{"formula": "Rb2LiLa(BO3)2", "sg": "P21/c", "xc": "DFT (r2SCAN)", "rms displacement at 298 K (Rb, a) [Å]": 0.147, "rms displacement at 298 K (Rb, b) [Å]": 0.118, "rms displacement at 298 K (Rb, c) [Å]": 0.139, "rms displacement at 298 K (Li, a) [Å]": 0.099, "rms displacement at 298 K (Li, b) [Å]": 0.124, "rms displacement at 298 K (Li, c) [Å]": 0.107}
{"formula": "CaGa2O4", "sg": "Pna21", "xc": "DFT (r2SCAN)", "rms displacement at 298 K (Ca, a) [Å]": 0.092, "rms displacement at 298 K (Ca, b) [Å]": 0.096, "rms displacement at 298 K (Ca, c) [Å]": 0.093, "rms displacement at 298 K (Ga, a) [Å]": 0.074, "rms displacement at 298 K (Ga, b) [Å]": 0.088, "rms displacement at 298 K (Ga, c) [Å]": 0.074}
{"formula": "NdNi2Al3", "sg": "P6/mmm, No. 191", "xc": "DFT (r2SCAN)", "rms displacement at 298 K (Nd, c) [Å]": 0.069, "rms displacement at 298 K (Nd, perpendicular to c) [Å]": 0.072, "rms displacement at 298 K (Ni, c) [Å]": 0.072, "rms displacement at 298 K (Ni, perpendicular to c) [Å]": 0.101, "rms displacement at 298 K (Al, c) [Å]": 0.081, "rms displacement at 298 K (Al, perpendicular to c) [Å]": 0.075}
{"formula": "NaCu2(SeO4)2(OH)2", "sg": "C2/m, No. 12", "xc": "DFT (r2SCAN)", "rms displacement at 298 K (H, a) [Å]": 0.184, "rms displacement at 298 K (H, b) [Å]": 0.165, "rms displacement at 298 K (H, c) [Å]": 0.136, "rms displacement at 298 K (Se, a) [Å]": 0.088, "rms displacement at 298 K (Se, b) [Å]": 0.097, "rms displacement at 298 K (Se, c) [Å]": 0.100}